Computed values

| crystal | space group | system | functional | remark | result | lab value |
|---|---|---|---|---|---|---|
| monoclinic Ni₅FeO₆ | C2/m | under biaxial strain of +2% in the (001) plane | DFT (PBE) | not the ground state | maximum first-shell Fe–neighbour separation r_max 2.157 Å; lattice strain perpendicular to the (001) planes -2.252 % | - |
| orthorhombic ordered AlP₀.₈As₀.₂ | Imm2 | -2% [100] uniaxial strain | WC | - | electron band mass 0.32 m₀ | - |
| trigonal GeSi₅ | P3m1 | at 2 GPa | GFN1-xTB (tight binding) | - | cell volume per atom 22 Å3/atom | - |
| hexagonal ZrN | P6₃/mmc | at the lattice parameters of NbN | DFT (PBE) | - | mean nearest-neighbour (NN) spacing 2.213 Å; avg. NN distance at the Zr site (6 neighbors) 2.213 Å | - |
| trigonal ordered ZnSe₀.₅S₀.₅ | P3m1 | - | r2SCAN meta-GGA | - | cell volume per atom 21 Å3/atom | - |
| monoclinic Ga₃PAs₂ | Cm | -2% [010] uniaxial strain | DFT (PBE) | - | lattice parameter a 6.973 Å; b lattice parameter 11.77 Å; lattice constant c 6.975 Å; crystallographic density Dx 4.810 g/cc; mean nearest-neighbour (NN) spacing 2.418 Å; shortest bond length from As to its first coordination sphere 2.446 Å | - |
| rhombohedral ordered GaTe₀.₂₅Se₀.₅S₀.₂₅ | R3m | -0.75% [11-20] uniaxial strain | PET-MAD-S 1.6+D3(BJ) (machine-learned potential) | - | cell volume per atom 25 Å3/atom | - |
| LiAsCr4O8 | I-4m2 | +1% biaxial strain in the (001) plane | DFT (PBEsol) | - | calculated Eg (direct) 0.727 eV | - |
| monoclinic ZnFe₆Si | P2/m | +1.6% [100] uniaxial strain | DFT (PBE) | - | lattice parameter a 2.558 Å; b lattice parameter 7.704 Å; lattice constant c 4.972 Å; crystallographic density Dx 7.471 g/cc; mean nearest-neighbour (NN) spacing 2.436 Å; shortest bond length from Zn to its first coordination sphere 2.468 Å | - |
| cubic SnP | F-43m | - | PET-MAD-S 1.6 (machine-learned potential) | - | total energy with respect to the P-3m1 structure 275.8 meV/atom | - |
| cubic WLi₂O₄ | Fd-3m | under biaxial strain of -1.2% in the (001) plane | HSE06@PBE | - | calculated Eg 6.5 eV | unstrained WLi2O4 (R-3): optical gap = 3.5 eV (indirect-transition Tauc fit, Kubelka-Munk Tauc plot) |
| orthorhombic ReMo₃S₈ | Pmm2 | +1% [010] uniaxial strain | GFN1-xTB (tight binding) | doubtful: it relaxed to a cell whose proportions differ from the given one's by over 8% | near-Fermi-level density of states (DOS, window half-width ≈ 0.4 eV) 0.229 states/eV per atom; strain energy Es 0.400 meV/atom; uniaxial tensile stress (negative in compression) 0.726 GPa | - |
| trigonal Ga₂BiLaO₆ | P-3m1 | - | r2SCAN meta-GGA | - | mh* (harmonic average over directions) 2.423 m₀ | - |
| orthorhombic TiSnSi₂O₈ | Cmmm | - | MACE-MPA-0 (machine-learned potential) | - | Voigt–Reuss–Hill shear modulus 139.8 GPa; Young's modulus (Voigt–Reuss–Hill average) 349.5 GPa | - |
| In3Ga2AlN6 | P3m1 | - | DFT (PBEsol) | - | formation energy per atom -0.3 eV atom⁻¹ | - |
| cubic GeCO₄ | F-43m | - | DFT (PBE) | - | crystallographic density Dx 2.690 g/cc; mean nearest-neighbour (NN) spacing 1.436 Å; lattice parameter a 7.160 Å; avg. NN distance at the C site (4 neighbors) 1.379 Å | - |
| trigonal Pb₆SSe₃Te₂ | P3m1 | - | DFT (PBE) | doubtful | mh* (harmonic average over directions) 0.114 m₀ | - |
| tetragonal NiIrMn₆N₂ | P4/mmm | at 10 GPa | DFT-LDA | - | relative volume change -2.759 % | - |
| InGaAl2Sb4 | P1 | P1 order with 54% unlike pairs | LAK | - | electron band mass 0.09 m₀ | - |
| rock-salt SrTe | - | +2.4% axial strain along [001] at fixed cross-section | DFT-LDA | - | strain energy Es 5.319 meV/atom; uniaxial tensile stress (negative in compression) 2.001 GPa | - |
| gamma-GeTe | Pnma | - | rev-vdW-DF2 | - | crystallographic density Dx 6.141 g/cc; mean nearest-neighbour (NN) spacing 2.902 Å; lattice parameter a 12.00 Å; b lattice parameter 4.228 Å; lattice constant c 4.268 Å; avg. NN distance at the Te site (3 neighbors) 2.913 Å | GeTe (R3m): density = 6.14 g/cm³ |
| Cu2ZnSnSe4 | P4mm | - | rev-vdW-DF2 | - | crystallographic density Dx 5.557 g/cc; mean nearest-neighbour (NN) spacing 2.521 Å; lattice parameter a 4.886 Å; lattice constant c 7.849 Å; average first-shell bond length around the Se site 2.486 Å | Cu2ZnSnSe4 (I-4): density = 5.643 g/cm³ (calculated from measured lattice parameters) |
| hexagonal W₃NbS₈ | P-6m2 | +2% [0001] uniaxial strain | PBE+D3(BJ) | - | cell volume per atom 18 Å3/atom | - |
| cubic ordered HgTe₀.₇₅Se₀.₂₅ | P-43m | - | PBE0 | - | calculated Eg 0.0 eV | - |